| compound | symmetry | case | functional | EA [eV] |
|---|---|---|---|---|
| alpha-ReCsO₄(001) surface | - | 14.7 Å slab | DFT-PBEsol | 3.39 |
| SnGe2 | I-4m2 | (100) surface, 6.3 Å film, hydrogen-capped | DFT-PBEsol | 3.78 |
| Cs4KAu5 | P4/mmm | (110) surface, 11.7 Å film | TASK | 0.85 |
| In2PSb | I-42d | (110) surface, 6.6 Å film | DFT-HSE06 | 4.33 |
| rhombohedral KHS(112̄0) surface | R3m | 4.9 Å slab | DFT-PBEsol | 1.83 |
| monoclinic Bi₂AgS₃Cl(010) surface | P2₁/m | 6.0 Å slab | DFT-PBEsol | 4.43 |
| trigonal MgI₂ | P3m1 | ultrathin sheet, 4 layers thick | optB86b-vdW | 2.96 |
| monoclinic V₂Mg₂O₇(110) surface | C2/m | 15.1 Å slab | HISS | 4.13 |